Simulation summary

We ran hybrid DFT (HSE06) on Cu substituting for Ni (9-fold site) in Hf2TiPt2Ni2As4 [Pm] (1 in 6) and found that its D(E) averaged from about 0.4 eV below to about 0.4 eV above EF is 0.241 states/eV per atom.